DFT results

Task: estimate the optB88-vdW result for the (110) surface of rock-salt GaN [Fm-3m] (13.4 Å film).
Answer: computed bandgap energy 0.00 eV
When bulk GaN (phase not stated) is measured, the band gap is 3.5 eV (300 K, direct, approximate).

Task: estimate the MACE-MPA-0 (machine-learned potential) result for the monoclinic Ba2CoN2 (0 1 0) surface [#12] (5.6 Å film).
Answer: specific surface energy 0.25 J m⁻²